Calculated properties

formula & space group & method & electron effective mass [m_0] \\
\hline
cubic perovskite YAlO3 & Pm-3m & r2SCAN & 0.47 \\